Simulation summary

LAK predicts that Fe₂PtAl₃ (space group P4/mmm, #123) (remark: doubtful: it includes the strain energy of another functional's geometry) has a formation energy per atom of -0.3 eV atom⁻¹.
MACE-MPA-0 (machine-learned potential) predicts that RhCo₆Pt (space group P6̄m2, #187) has a formation energy per atom of 0.0 eV atom⁻¹.
MACE-MPA-0 (machine-learned potential) gives Ge₅Se₃Te₂ (space group R3̄m, #166) a formation energy per atom of -0.2 eV atom⁻¹.
PET-OMAD-S (machine-learned potential) gives LuCdSn2 (space group P4/nmm) a formation energy per atom of -0.4 eV atom⁻¹.